First-principles data

Calculations on Ga3MnTi4 (No. 140) (double counting: fixed, kelvin: 600) with PBEsol+DMFT at 600 K with a fixed double counting yield a magnetic ions' share of the states at the poorer edge of the gap by DMFT, taken as 0 if there is no gap or a wide band sets it of 0.0 %.
Calculations on AlPb2AsO6 (No. 146) with r2SCAN+rVV10 yield a shear modulus of 33 GPa and a Young's modulus of 80 GPa.
Calculations on Li2BeCl4 (I-42m) with HSEsol yield a volume of 21.3 Å³ per atom.
Calculations on CoRbO2 (No. 122) (transition: Néel) with r2SCAN linear response, Monte Carlo yield a Néel temperature by linear response of 813 K.
With PBE, we obtain for TiOS (No. 59) a formation energy of -2.09 eV per atom.
With r2SCAN, we obtain for rutile palladium dioxide a share of O p in the states at the Fermi level of 56 %.
With r2SCAN+rVV10, we obtain for Lu2RaSe2Br4 (No. 11) a volume of 32.4 Å³ per atom.
Calculations on P2O2NH7 (No. 1) with r2SCAN+D4 yield a computed least direct gap of 4.06 eV.